YCoRu2C (P4/mmm) | r²SCAN | average imaginary part of the interband relative permittivity (800–2500 nm) 24
fluorite-type AuGa2 | r²SCAN | reflection dip wavelength λ_dip 610 nm | dip reflectance 55 %
cobalt carbonate (R-3c) | HSE06 | calculated min. direct gap 4.73 eV
C9H8MnO6 (P21) | r²SCAN+rVV10 | Bader volume averaged over Mn sites 10.0 Å3 | Bader volume averaged over H sites 4.9 Å3 | Bader volume averaged over C sites 8.9 Å3 | Bader volume averaged over O sites 15.3 Å3